First-principles data

DFT-r2SCAN predicts that Na(Ba) in BaCu2O2 (space group I4_1/amd) (1 out of 6) has a cell length a of 5.749 Å, a cell length c of 9.755 Å, an avg. dopant–NN distance (6 neighbors) of 2.740 Å and a per-atom volume change ΔV/V0 of -2.111 %.

DFT-PBEsol predicts that the (11-20) surface of BaNi3 (space group R-3m) (12.2 Å film) has a DOS within ~0.2 eV of EF of 1.218 states/eV per atom.

rev-vdW-DF2 predicts that Pd(Te)× in PdGeTe (space group P2_13) (24-atom simulation cell, with respect to the elemental phases) (remark: doubtful: it includes the strain energy of another functional's geometry) has a formation enthalpy of 1.2 eV.

DFT-r2SCAN predicts that a 2D sheet of scandium oxyiodide (ScOI) has a cell length a of 3.870 Å, a unit-cell edge length b of 7.223 Å and a z_max − z_min of the atomic positions of 6.440 Å.

DFT-r2SCAN gives a 1T-palladium diselenide(11-20) slab (thickness t = 7.5 Å) a DOS within ~0.2 eV of EF of 0.436 states/eV per atom.

DFT-PBEsol gives the (100) surface of AuInTe2 (space group P21) (6.8 Å film) a theoretical energy band gap of 1.0 eV.

DFT-HSE06 predicts that the (10-10) surface of Y3PtGa3Sn2 (space group P-62m) (6.3 Å film) (remark: doubtful) has a DOS within ~0.2 eV of EF of 0.333 states/eV per atom.

DFT-r2SCAN gives Co(Ta) in tantalum disilicide (TaSi2) (space group P3_112) (1 out of 9) a cell length a of 4.726 Å, a cell length c of 6.561 Å, an avg. dopant–NN distance (10 neighbors) of 2.644 Å and a per-atom volume change ΔV/V0 of -1.886 %.

HLE16 predicts that V(O)× in chromium oxytrifluoride (CrOF3) (space group P4_1) (40-atom supercell) has a total magnetic moment per cell of 9.985 Bohr magnetons and a largest on-site spin moment of 3.126 Bohr magnetons.

DFT-HSE06 gives a neutral O vacancy (next to 2 Al) in Sr3TiAl2O9 (space group P-3m1) (45-atom cell) a DOS within ~0.4 eV of EF of 0.301 states/eV per atom.

DFT-r2SCAN gives N(i)× in Ta3Ni (space group Pm-3n) (32-atom supercell) a maximum change in position of a host atom of 0.234 Å.

PBEsol+SOC predicts that a PuNiC2(010) slab (space group Amm2) (thickness t = 6.8 Å) has a surface energy per unit area of 2.3 J/m2.

HLE17 gives a 2D sheet of TiS2I2 (space group P-1) (2 ML) a theoretical energy band gap of 0.9 eV.

DFT-HSE06 predicts that a (100) film of Ta4Co5 (about 12 Å thick ({110} on the underlying cubic axes), with Ru for the outermost Co) has a DOS within ~0.2 eV of EF of 0.521 states/eV per atom.

DFT-r2SCAN predicts that TiCo6Sn6 (space group P6/mmm) has a DOS within ~0.4 eV of EF of 0.685 states/eV per atom, a spin polarization near EF of -54.02 % and a largest on-site spin moment of 1.320 Bohr magnetons.

DFT (LDA) gives TiNb2Co4Ag (space group C2/m) a theoretical energy band gap of 0.0 eV.

DFT-PBEsol predicts that the (11-20) surface of LaNiO3 (space group R-3c) (8.1 Å film) has a DOS within ~0.2 eV of EF of 0.445 states/eV per atom, a spin polarization near EF of 17.18 % and a largest on-site spin moment of 0.528 Bohr magnetons.

PET-OMat-S (machine-learned potential) predicts that a neutral Co vacancy in Ir2CoAl3 (space group P4/mmm) (24-atom cell, from the pure elements) has a formation enthalpy of 1.3 eV.

DFT-PBEsol gives BaLuAuTe3 (space group Cmcm) an E_f of -1.2 eV atom⁻¹.

BLYP gives Rh substituting for Ni in wolframite-type NiMoO4 (space group P2/c) (1 in 4) (remark: not the ground state) a total magnetic moment per cell of 5 Bohr magnetons and a largest on-site spin moment of 1.389 Bohr magnetons.

PET-MAD-S 1.6 (machine-learned potential) gives BaHBrCl (space group Pm) an E_f of -2.1 eV atom⁻¹.

HSE12s predicts that the (010) surface of K2W2O7 (space group P21/c) (20.6 Å film) has a conduction band minimum below the vacuum level of 2.8 eV.

r²SCAN+SOC predicts that the (101) surface of TaV5W4 (space group P4/mmm) (9.0 Å film) (remark: doubtful: it includes the strain energy of another functional's geometry) has a surface energy per unit area of 3.4 J/m2.

r²SCAN+D3(BJ) gives Ag(Hg) in beta-mercury(II) sulfide (space group F-43m) (1 out of 27) a ΔE_sub of 0.8 eV.

DFT-PBEsol predicts that AgAsO3 (space group C2/m) has a cell length a of 5.010 Å, a unit-cell edge length b of 8.505 Å, a cell length c of 6.143 Å, a density of 6.308 g/cm3, an average nearest-neighbor distance of 1.937 Å and a conventional-cell β of 111.8 deg.

MACE-MPA-0 (machine-learned potential) predicts that Nb4Se7S (space group P3m1) (remark: doubtful: it includes the strain energy of another functional's geometry) has a ΔE_mix vs. P-3m1 NbSe2 and P-3m1 NbS2 of -5.507 meV per atom.

DFT-HSE06 predicts that a CaLa4N4(101) slab (space group I4/m) (thickness t = 8.9 Å) has a theoretical energy band gap of 0.0 eV.

DFT-r2SCAN gives a V10Mn(100) slab (space group C2/m) (thickness t = 20.6 Å) a DOS within ~0.2 eV of EF of 1.369 states/eV per atom.

r²SCAN+SOC gives a Mg2Pd(101) slab (space group I4/mcm) (thickness t = 6.3 Å) a WF of 3.9 eV.

r²SCAN-L predicts that Pb substituting for Al (next to 6 Al, 4 Cu and 4 Rh) in RhCu2Al3 (space group P4/mmm) (1 in 12) (remark: doubtful: it includes the strain energy of another functional's geometry) has a ΔE_sub of 2.9 eV.

DFT-HSE06 gives the (010) surface of BeHg4Te5 (space group Cm) (6.7 Å film) a conduction band minimum below the vacuum level of 3.8 eV.

MS0 gives Al(Zn) in CdHgZn2Te4 (space group Pmm2) (1 out of 8) a theoretical widest gap in the density of states around EF of 0.553 eV and a theoretical occupied-unoccupied gap of 0.000 eV.